When AlAgP2S6 (C2) is calculated with r2SCAN+rVV10, the zz component of the Ag electric-field-gradient tensor in its principal axis system is -2.34 ×10²¹ V/m², the asymmetry parameter η of the Ag EFG tensor is 0.23, the zz component of the Al electric-field-gradient tensor in its principal axis system is -0.60 ×10²¹ V/m², the asymmetry parameter η of the Al EFG tensor is 0.13, the Al quadrupolar coupling constant C_Q (absolute value) is 2.14 MHz and the maximum aluminum nuclear quadrupole resonance (NQR) frequency is 0.640 MHz.

We ran r2SCAN+rVV10 on NaSrI3 (sodium strontium iodide) (P-6) and found that its zz component of the Na electric-field-gradient tensor in its principal axis system is -0.36 ×10²¹ V/m², its asymmetry parameter η of the Na EFG tensor is 0.00, its Na quadrupolar coupling constant C_Q (absolute value) is 0.915 MHz, its maximum sodium nuclear quadrupole resonance (NQR) frequency is 0.458 MHz, its zz component of the Sr electric-field-gradient tensor in its principal axis system is -3.49 ×10²¹ V/m² and its asymmetry parameter η of the Sr EFG tensor is 0.00.

When Ca2Au9Zn2Sn intermetallic (C222) is calculated with r2SCAN, the zz component of the Ca electric-field-gradient tensor in its principal axis system is 0.32 ×10²¹ V/m², the asymmetry parameter η of the Ca EFG tensor is 0.06, the Ca quadrupolar coupling constant C_Q (absolute value) is 0.315 MHz, the maximum calcium nuclear quadrupole resonance (NQR) frequency is 0.067 MHz, the zz component of the Sn electric-field-gradient tensor in its principal axis system is -5.62 ×10²¹ V/m² and the asymmetry parameter η of the Sn EFG tensor is 0.20.

When Ti2RhZn (P4/mmm) is calculated with r2SCAN, the zz component of the Zn electric-field-gradient tensor in its principal axis system is -0.68 ×10²¹ V/m², the asymmetry parameter η of the Zn EFG tensor is 0.00, the Zn quadrupolar coupling constant C_Q (absolute value) is 2.00 MHz and the maximum zinc nuclear quadrupole resonance (NQR) frequency is 0.599 MHz.

We ran r2SCAN on SrMgGa2Al intermetallic (I-4m2) and found that its zz component of the Sr electric-field-gradient tensor in its principal axis system is 2.50 ×10²¹ V/m², its asymmetry parameter η of the Sr EFG tensor is 0.00, its Sr quadrupolar coupling constant C_Q (absolute value) is 18.4 MHz, its maximum strontium nuclear quadrupole resonance (NQR) frequency is 3.07 MHz, its zz component of the Mg electric-field-gradient tensor in its principal axis system is -1.07 ×10²¹ V/m² and its asymmetry parameter η of the Mg EFG tensor is 0.00.

We ran r2SCAN on plutonium monosilicide (PuSi) (Pnma) and found that its zz component of the Si electric-field-gradient tensor in its principal axis system is -3.01 ×10²¹ V/m² and its asymmetry parameter η of the Si EFG tensor is 0.69.

When trimagnesium diphosphide (Mg3P2) (R-3c) is calculated with r2SCAN, the zz component of the Mg electric-field-gradient tensor in its principal axis system is 1.81 ×10²¹ V/m², the asymmetry parameter η of the Mg EFG tensor is 0.18, the Mg quadrupolar coupling constant C_Q (absolute value) is 8.70 MHz, the maximum magnesium nuclear quadrupole resonance (NQR) frequency is 2.59 MHz, the zz component of the P electric-field-gradient tensor in its principal axis system is -0.41 ×10²¹ V/m² and the asymmetry parameter η of the P EFG tensor is 0.00.

When Ni6Pt5Ga (Immm) is calculated with r2SCAN, the zz component of the Ga electric-field-gradient tensor in its principal axis system is 5.17 ×10²¹ V/m², the asymmetry parameter η of the Ga EFG tensor is 0.14, the Ga quadrupolar coupling constant C_Q (absolute value) is 21.4 MHz and the maximum gallium nuclear quadrupole resonance (NQR) frequency is 10.7 MHz.

When CaNi2P4 (calcium nickel phosphide) (I4/mmm) is calculated with r2SCAN, the zz component of the Ca electric-field-gradient tensor in its principal axis system is -2.59 ×10²¹ V/m², the asymmetry parameter η of the Ca EFG tensor is 0.00, the Ca quadrupolar coupling constant C_Q (absolute value) is 2.55 MHz, the maximum calcium nuclear quadrupole resonance (NQR) frequency is 0.547 MHz, the zz component of the Ni electric-field-gradient tensor in its principal axis system is -1.81 ×10²¹ V/m² and the asymmetry parameter η of the Ni EFG tensor is 0.00.

We ran r2SCAN on double perovskite InCa2SbO6 and found that its zz component of the Ca electric-field-gradient tensor in its principal axis system is -2.73 ×10²¹ V/m², its asymmetry parameter η of the Ca EFG tensor is 0.30, its Ca quadrupolar coupling constant C_Q (absolute value) is 2.69 MHz, its maximum calcium nuclear quadrupole resonance (NQR) frequency is 0.571 MHz, its zz component of the In electric-field-gradient tensor in its principal axis system is -2.10 ×10²¹ V/m² and its asymmetry parameter η of the In EFG tensor is 0.80.

When Sc3PtZn intermetallic (Cmcm) is calculated with r2SCAN, the zz component of the Zn electric-field-gradient tensor in its principal axis system is -2.27 ×10²¹ V/m², the asymmetry parameter η of the Zn EFG tensor is 0.04, the Zn quadrupolar coupling constant C_Q (absolute value) is 6.69 MHz and the maximum zinc nuclear quadrupole resonance (NQR) frequency is 2.01 MHz.

We ran r2SCAN+rVV10 on Cs2YScTe4 (P2/m) and found that its zz component of the Y electric-field-gradient tensor in its principal axis system is -0.68 ×10²¹ V/m², its asymmetry parameter η of the Y EFG tensor is 0.92, its zz component of the Sc electric-field-gradient tensor in its principal axis system is 0.27 ×10²¹ V/m², its asymmetry parameter η of the Sc EFG tensor is 0.24, its Sc quadrupolar coupling constant C_Q (absolute value) is 1.43 MHz and its maximum scandium nuclear quadrupole resonance (NQR) frequency is 0.304 MHz.

When Bi2Ba6PS (P21/c) is calculated with r2SCAN+rVV10, the zz component of the S electric-field-gradient tensor in its principal axis system is -1.50 ×10²¹ V/m², the asymmetry parameter η of the S EFG tensor is 0.92, the S quadrupolar coupling constant C_Q (absolute value) is 2.51 MHz and the maximum sulfur nuclear quadrupole resonance (NQR) frequency is 1.42 MHz.

When V2Pd9Ag intermetallic (P4/mmm) is calculated with r2SCAN, the zz component of the V electric-field-gradient tensor in its principal axis system is -0.87 ×10²¹ V/m², the asymmetry parameter η of the V EFG tensor is 0.00, the V quadrupolar coupling constant C_Q (absolute value) is 1.10 MHz, the maximum vanadium nuclear quadrupole resonance (NQR) frequency is 0.235 MHz, the zz component of the Ag electric-field-gradient tensor in its principal axis system is 2.05 ×10²¹ V/m² and the asymmetry parameter η of the Ag EFG tensor is 0.00.

When Ti2AuIn intermetallic (Pmmn) is calculated with r2SCAN, the zz component of the Ti electric-field-gradient tensor in its principal axis system is -1.44 ×10²¹ V/m², the asymmetry parameter η of the Ti EFG tensor is 0.12, the Ti quadrupolar coupling constant C_Q (absolute value) is 8.62 MHz, the maximum titanium nuclear quadrupole resonance (NQR) frequency is 1.85 MHz, the zz component of the In electric-field-gradient tensor in its principal axis system is 9.71 ×10²¹ V/m² and the asymmetry parameter η of the In EFG tensor is 0.51.

When ordered ZnTe0.5Se0.5 (P-4m2) is calculated with r2SCAN+rVV10, the zz component of the Zn electric-field-gradient tensor in its principal axis system is 0.22 ×10²¹ V/m², the asymmetry parameter η of the Zn EFG tensor is 0.46, the Zn quadrupolar coupling constant C_Q (absolute value) is 0.637 MHz, the maximum zinc nuclear quadrupole resonance (NQR) frequency is 0.184 MHz, the zz component of the Te electric-field-gradient tensor in its principal axis system is 6.32 ×10²¹ V/m² and the asymmetry parameter η of the Te EFG tensor is 0.00.

We ran r2SCAN on Sc13Mg2 intermetallic (P-1) and found that its zz component of the Mg electric-field-gradient tensor in its principal axis system is 0.52 ×10²¹ V/m², its asymmetry parameter η of the Mg EFG tensor is 0.33, its Mg quadrupolar coupling constant C_Q (absolute value) is 2.51 MHz and its maximum magnesium nuclear quadrupole resonance (NQR) frequency is 0.739 MHz.

We ran r2SCAN on La3RhIn3Ge2 (lanthanum rhodium indium germanide) (P-62m) and found that its zz component of the In electric-field-gradient tensor in its principal axis system is -15.7 ×10²¹ V/m², its asymmetry parameter η of the In EFG tensor is 0.16, its In quadrupolar coupling constant C_Q (absolute value) is 293 MHz, its maximum indium nuclear quadrupole resonance (NQR) frequency is 48.8 MHz, its zz component of the Ge electric-field-gradient tensor in its principal axis system is -12.9 ×10²¹ V/m² and its asymmetry parameter η of the Ge EFG tensor is 0.00.

We ran r2SCAN on Li3NpSb2Se6 (C2/m) and found that its zz component of the Sb electric-field-gradient tensor in its principal axis system is -1.25 ×10²¹ V/m², its asymmetry parameter η of the Sb EFG tensor is 0.12, its Sb quadrupolar coupling constant C_Q (absolute value) is 16.4 MHz and its maximum antimony nuclear quadrupole resonance (NQR) frequency is 4.90 MHz.

We ran r2SCAN+rVV10 on KNaMg2Sb2 (potassium sodium magnesium antimonide) (P4mm) and found that its zz component of the K electric-field-gradient tensor in its principal axis system is 0.109 ×10²¹ V/m², its asymmetry parameter η of the K EFG tensor is 0.00, its K quadrupolar coupling constant C_Q (absolute value) is 0.159 MHz, its maximum potassium nuclear quadrupole resonance (NQR) frequency is 0.080 MHz, its zz component of the Na electric-field-gradient tensor in its principal axis system is 0.064 ×10²¹ V/m² and its asymmetry parameter η of the Na EFG tensor is 0.00.

We ran r2SCAN on Sc4InSnC2 (scandium indium tin carbide) (P-6m2) and found that its zz component of the In electric-field-gradient tensor in its principal axis system is -31.8 ×10²¹ V/m², its asymmetry parameter η of the In EFG tensor is 0.00, its In quadrupolar coupling constant C_Q (absolute value) is 594 MHz, its maximum indium nuclear quadrupole resonance (NQR) frequency is 98.9 MHz, its zz component of the Sn electric-field-gradient tensor in its principal axis system is -37.4 ×10²¹ V/m² and its asymmetry parameter η of the Sn EFG tensor is 0.00.

We ran r2SCAN+rVV10 on K3GaBi2 (Ibam) and found that its zz component of the Ga electric-field-gradient tensor in its principal axis system is 0.72 ×10²¹ V/m², its asymmetry parameter η of the Ga EFG tensor is 0.49, its Ga quadrupolar coupling constant C_Q (absolute value) is 2.96 MHz, its maximum gallium nuclear quadrupole resonance (NQR) frequency is 1.54 MHz, its zz component of the Bi electric-field-gradient tensor in its principal axis system is -55.2 ×10²¹ V/m² and its asymmetry parameter η of the Bi EFG tensor is 0.42.

We ran r2SCAN+rVV10 on SnBa2SbAs (P21/m) and found that its zz component of the As electric-field-gradient tensor in its principal axis system is 17.2 ×10²¹ V/m², its asymmetry parameter η of the As EFG tensor is 0.09, its As quadrupolar coupling constant C_Q (absolute value) is 129 MHz and its maximum arsenic nuclear quadrupole resonance (NQR) frequency is 64.8 MHz.

When Rb2Hg2SnI4 (I4/mmm) is calculated with r2SCAN+rVV10, the zz component of the Rb electric-field-gradient tensor in its principal axis system is 1.24 ×10²¹ V/m², the asymmetry parameter η of the Rb EFG tensor is 0.00, the Rb quadrupolar coupling constant C_Q (absolute value) is 4.01 MHz, the maximum rubidium nuclear quadrupole resonance (NQR) frequency is 2.01 MHz, the zz component of the Sn electric-field-gradient tensor in its principal axis system is -13.9 ×10²¹ V/m² and the asymmetry parameter η of the Sn EFG tensor is 0.00.

We ran r2SCAN on CaYIrGa intermetallic (Amm2) and found that its zz component of the Ga electric-field-gradient tensor in its principal axis system is 8.33 ×10²¹ V/m², its asymmetry parameter η of the Ga EFG tensor is 0.13, its Ga quadrupolar coupling constant C_Q (absolute value) is 34.4 MHz and its maximum gallium nuclear quadrupole resonance (NQR) frequency is 17.3 MHz.

We ran r2SCAN+rVV10 on C4H6NO5Rh (P21/c) and found that its zz component of the N electric-field-gradient tensor in its principal axis system is 7.64 ×10²¹ V/m², its asymmetry parameter η of the N EFG tensor is 0.79, its N quadrupolar coupling constant C_Q (absolute value) is 3.78 MHz, its maximum nitrogen nuclear quadrupole resonance (NQR) frequency is 3.58 MHz, its zz component of the Rh electric-field-gradient tensor in its principal axis system is 8.02 ×10²¹ V/m² and its asymmetry parameter η of the Rh EFG tensor is 0.45.

When Ag2SbSe2S (Cmc21) is calculated with r2SCAN+rVV10, the zz component of the Se electric-field-gradient tensor in its principal axis system is 17.1 ×10²¹ V/m², the asymmetry parameter η of the Se EFG tensor is 0.62, the zz component of the S electric-field-gradient tensor in its principal axis system is 9.08 ×10²¹ V/m², the asymmetry parameter η of the S EFG tensor is 0.44, the S quadrupolar coupling constant C_Q (absolute value) is 15.2 MHz and the maximum sulfur nuclear quadrupole resonance (NQR) frequency is 7.86 MHz.

We ran r2SCAN on Sc5CAs2 (Pbam) and found that its zz component of the C electric-field-gradient tensor in its principal axis system is 1.86 ×10²¹ V/m², its asymmetry parameter η of the C EFG tensor is 0.60, its zz component of the As electric-field-gradient tensor in its principal axis system is -6.93 ×10²¹ V/m², its asymmetry parameter η of the As EFG tensor is 0.86, its As quadrupolar coupling constant C_Q (absolute value) is 52.1 MHz and its maximum arsenic nuclear quadrupole resonance (NQR) frequency is 29.1 MHz.

When LaPd2SnP (lanthanum palladium tin phosphide) (P4/nmm) is calculated with r2SCAN, the zz component of the La electric-field-gradient tensor in its principal axis system is 5.05 ×10²¹ V/m², the asymmetry parameter η of the La EFG tensor is 0.00, the La quadrupolar coupling constant C_Q (absolute value) is 25.2 MHz, the maximum lanthanum nuclear quadrupole resonance (NQR) frequency is 5.39 MHz, the zz component of the Sn electric-field-gradient tensor in its principal axis system is -14.3 ×10²¹ V/m² and the asymmetry parameter η of the Sn EFG tensor is 0.00.

When BaPrCuTe3 (Cmcm) is calculated with r2SCAN+rVV10, the zz component of the Ba electric-field-gradient tensor in its principal axis system is -3.56 ×10²¹ V/m², the asymmetry parameter η of the Ba EFG tensor is 0.64, the Ba quadrupolar coupling constant C_Q (absolute value) is 20.3 MHz, the maximum barium nuclear quadrupole resonance (NQR) frequency is 10.8 MHz, the zz component of the Cu electric-field-gradient tensor in its principal axis system is -0.71 ×10²¹ V/m² and the asymmetry parameter η of the Cu EFG tensor is 0.55.

We ran r2SCAN+rVV10 on Na2HfO6H6 (R-3) and found that its zz component of the Na electric-field-gradient tensor in its principal axis system is 0.46 ×10²¹ V/m², its asymmetry parameter η of the Na EFG tensor is 0.00, its Na quadrupolar coupling constant C_Q (absolute value) is 1.16 MHz, its maximum sodium nuclear quadrupole resonance (NQR) frequency is 0.582 MHz, its zz component of the Hf electric-field-gradient tensor in its principal axis system is 2.36 ×10²¹ V/m² and its asymmetry parameter η of the Hf EFG tensor is 0.00.

When AuGaS2 (gold gallium sulfide) (Cc) is calculated with r2SCAN, the zz component of the Ga electric-field-gradient tensor in its principal axis system is -2.66 ×10²¹ V/m², the asymmetry parameter η of the Ga EFG tensor is 0.98, the Ga quadrupolar coupling constant C_Q (absolute value) is 11.0 MHz and the maximum gallium nuclear quadrupole resonance (NQR) frequency is 6.31 MHz.